First-principles data

r²SCANh run on V3GaO8 in Cm, No. 8, uniaxial [010] strain of -1.2% finished: highest spin magnetic moment among all atomic sites = 0.775 μB, strain energy per atom = 1.199 meV/atom, uniaxial normal stress (compression negative) = -2.629 GPa
rev-vdW-DF2 run on CsSnTe2S in P1, No. 1 (remark: doubtful: it includes the strain energy of another functional's geometry) finished: mixing energy relative to CsSnS3 and CsSnTe3 in the P-1 structure = 7.948 meV/atom
MS-B86bl run on Ag2HfSe3 in Imm2, No. 44 finished: formation energy per atom = -0.5 eV atom⁻¹
PET-OMAD-S (machine-learned potential) run on HfW3 in P4/mmm, No. 123 finished: bulk modulus B = 230 GPa
r²SCAN+SOC run on CaLaRu2Sn2 in P4mm, No. 99, (001)-plane biaxial strain: +3% finished: atomic volume = 26 A^3/atom
PBEsol run on CaCdZn2Te4 in P-4m2, No. 115 (remark: without LO-TO splitting) finished: ω_max(Γ) = 234 1/cm
r2SCAN run on Ra2ZnSO6 in Fm-3m, No. 225 finished: atomic volume = 13 A^3/atom
r²SCAN+rVV10 run on CaScP in P4/nmm, No. 129 finished: density of states N(E) averaged over approximately EF ± 0.2 eV = 0.669 states/eV per atom